DFT results

- In-Ga-Zn oxide (amorphous, 5:1:3 metal atomic ratio), O atom (bonded to 3 In and 1 Zn; 3.51 Å from the defect) at interstitial H (charge -1; as a hydroxyl; nearest metals Zn at 2.3 Å, Zn at 2.4 Å, In at 2.5 Å, Zn at 2.7 Å and Ga at 2.8 Å): LAK on r²SCAN geometries (remark: such values missed their lab check; a learned potential made the glass; the structure isn't a minimum in HSE06; it may ionize in a larger cell; metals trap two of the electrons, and in HSE06 such forms are almost never as stable as charge +1; includes a lasting rearrangement of the glass) ¹⁷O quadrupolar coupling constant C_Q -2.32 MHz
- indium zinc oxide (amorphous, 5 In per 1 Zn), O atom (bonded to 3 In; to 4 In without the defect; 3.30 Å from the defect) at an O vacancy (charge +2; the missing O was bonded to 2 In and 1 Zn; nearest metals Zn at 2.1 Å, In at 2.5 Å, In at 2.5 Å, Zn at 2.6 Å and In at 3.4 Å): HSE06 on r²SCAN geometries (remark: such values missed their lab check; a learned potential made the glass) ¹⁷O quadrupolar coupling constant C_Q 6.03 MHz
- zincblende GeSi [F-43m, no. 216], vanadium at an interstitial site, an ordered alloy, charge +2, spin 3/2, about Td symmetry, nucleus: Si with 4 Ge at 2.40 Å, 6.07 Å from the atom with the most spin, mean of 12 alike: PBEsol on HSE06 geometries (remark: the isotropic part lacks core polarization) isotropic hyperfine constant a(²⁹Si) -1.43 MHz, axial component b of the ²⁹Si hyperfine tensor (A∥ = a + 2b) -0.33 MHz
- indium zinc oxide (amorphous, 1 In per 3 Zn), O atom (bonded to 1 In and 2 Zn; 2.79 Å from the defect) at an O vacancy (charge 0; the missing O was bonded to 2 In and 2 Zn; nearest metals In at 1.5 Å, In at 2.0 Å, Zn at 2.5 Å, Zn at 2.9 Å and Zn at 3.0 Å): LAK on r²SCAN geometries (remark: such values missed their lab check; a learned potential made the glass; includes a lasting rearrangement of the glass) ¹⁷O quadrupolar coupling constant C_Q 3.21 MHz
- baddeleyite-type HfO2, complex formed by copper at an interstitial site and oxygen-site sulfur, charge +2, spin 1/2, on the O site with 3 Hf at a mean 2.08 Å, about C1 symmetry, nucleus: Cu with 3 O at 1.91 to 1.95 Å, 1 S at 2.25 Å and 2 Hf at 2.60 to 2.61 Å, part of the defect and with the most spin: HSE (remark: not checked against measurements) ⁶³Cu quadrupole coupling constant CQ 12.2 MHz, EFG asymmetry parameter η 0.54
- layered hexagonal (held flat) ZnO with Mn on 33.3% of the cation sites, stress-free, one quasi-random Zn32Mn16O48 cell: HSE06 on r²SCAN+rVV10 geometries (remark: this method missed its lab check; a structure has almost no gap, so the k-mesh may be too coarse) calculated band gap (counting any defect levels) 0.8 eV
- rutile O2Ti, titanium-site ruthenium, charge +3, spin 1/2, about Cs symmetry, nucleus: O with 3 Ti at 1.84 to 2.01 Å, 4.6 Å from the atom with the most spin, mean of 4 alike: PBEsol on HSE06 geometries ¹⁷O hyperfine coupling (Axx + Ayy + Azz)/3 -1.17 MHz, anisotropic ¹⁷O hyperfine coupling constant b (A∥ = a + 2b) -0.68 MHz, eQV_zz/h at the ¹⁷O nucleus 1.14 MHz, integrated spin magnetization in the atom's Voronoi volume 0.003 electrons
- Ru diffusion in the Rh bulk: GGA-PBEsol (remark: the same calculation in r2SCAN missed its lab check; not relaxed in its magnetic state) energy barrier for migration of the pair formed by Ru on a Rh site and a Rh vacancy 2.41 eV
- bare Ge(100), with buckled dimers (p(2×2)), one impact of a neutral 25 eV Ar atom, incident along the normal, aimed at a point 0.1 Å from the highest Ge atom, on a line that passes 0.10 Å from Ge at the top and 1.87 Å from Ge 1.6 Å below the top, slab at 0 K, depths below the host's highest atom, negative above it: r²SCAN molecular dynamics (remark: one trajectory, not a mean) total kinetic energy of the slab atoms after 1.2 fs 0.00 eV, total kinetic energy of the slab atoms after 7.1 fs 0.00 eV, total kinetic energy of the slab atoms after 13.1 fs 0.00 eV, total kinetic energy of the slab atoms after 19.2 fs 0.11 eV, total kinetic energy of the slab atoms after 26.6 fs 5.24 eV, total kinetic energy of the slab atoms after 31.3 fs 16.24 eV
- zinc-blende ZnS(110), with one H2S for each top Zn, a third of them split into SH and H, etch step *Zn + *SH + HCl(g) → *Zn-Cl + H2S(g) (HCl turning SH into H2S), 1.22 nm² cell: HSE06-D3(BJ)//r²SCAN+rVV10 (remark: not checked against measurements; the reference surface relaxed to a lower form) adsorption energy before reaction (negative if bound) -0.37 eV, ΔE_rxn (separated reactants → separated products) -0.33 eV, ΔE (separated reactants → separated products, best site) -0.35 eV
- Si substituting for Ru at the coincidence interface of RuAl(110) with O-terminated α-quartz SiO2(0001), one solute atom per 1.26 nm², matched at 10:6 surface cells, rotated by 0°, SiO2 strained by 1.1% and -1%: GGA-PBEsol (remark: not checked against measurements; an idealized interface, with no sites tried inside the SiO2; the partner has distorted; the interface was relaxed in a higher electronic state) impurity segregation energy at the most favourable site with respect to a substitutional lattice site in bulk RuAl (negative = exothermic) -2.82 eV
- hydrogen interstitial (H_i) in amorphous In-Zn oxide with In:Zn = 1:1, per-site values, averaged: HISS + transition-state theory with r²SCAN prefactors (remark: a learned potential made the glass; not checked against measurements; in r2SCAN it would probably ionise first at some sites; a larger cell would probably lower r2SCAN's barrier at some sites; leaves out hops that are too fast for the theory, which lowers the mean) log10 hopping rate [s⁻¹], easiest (lowest-Ea) H hop among metals, charge -1, 100 °C 1.3
- Ru [P6$_{3}$/mmc], Si on one Ru site paired with F displaced from the center of a second, vacant Ru site, 96-site supercell, 2.38 Å apart, on lattice sites 2.65 Å apart, sharing no host neighbours, F beside 2 Ru: r²SCAN relaxation volume difference ΔΩ_rel (pair minus sum of isolated defects) 0.2 Å³, maximum displacement d_max of the host atoms 0.07 Å, partial charge on silicon from Bader analysis 0.49 e, shortest Si-Ru interatomic distance 2.52 Å, displacement of Si from the ideal lattice site 0.29 Å, partial charge on fluorine from Bader analysis -0.70 e
- Cl/In0.5Ga0.5As(110) with 8.2 Cl atoms nm⁻² adsorbed on the originally clean surface, removal of one surface atom as InCl(g), surface area of 1.46 nm² per cell: RPBE//r²SCAN+rVV10 (remark: not checked against measurements; a rebuilt layer, which a real surface needn't reach; an upper bound; the alloy is an ordered stand-in) removal energy at the easiest site found, with any ligands taken from the surface 0.24 eV
- In-Ga-Zn oxide (amorphous, 5:1:6 metal atomic ratio), O atom (bonded to 2 In, 1 Ga and 1 Zn; 3.04 Å from the defect) at an O vacancy holding two H (charge 0; as one H on metal and a hydroxyl; the missing O was bonded to 2 In and 1 Ga; nearest metals Ga at 1.9 Å, In at 2.3 Å, In at 2.5 Å, Zn at 3.2 Å and Zn at 3.8 Å): r²SCAN (remark: such values missed their lab check; a learned potential made the glass; it may ionize in a larger cell) ¹⁷O quadrupolar coupling constant C_Q 2.55 MHz, EFG asymmetry parameter η 0.53
- In-Ga-Zn oxide (amorphous, 3:2:1 metal atomic ratio), O atom (bonded to 1 In and 2 Ga; 3.47 Å from the defect) at an O vacancy (charge +2; the missing O was bonded to 1 In and 2 Ga; nearest metals In at 2.2 Å, Ga at 2.4 Å, Ga at 3.2 Å, In at 3.7 Å and Ga at 3.8 Å): r²SCAN (remark: not checked against measurements; a learned potential made the glass; without the cell's charged background, about 0.2 eV higher per unit of positive charge; with the core hole its sign may differ) initial-state O 1s core-level binding energy shift relative to the O average in the defect-free film -0.28 eV, initial-state oxygen 1s core-electron binding energy minus that of the same atom without the defect 0.26 eV